{"formula": "InB2Sb3", "sg": "P3m1", "xc": "rev-vdW-DF2", "remark": "doubtful: it includes the strain energy of another functional's geometry", "formation energy per atom [eV atom⁻¹]": 0.43}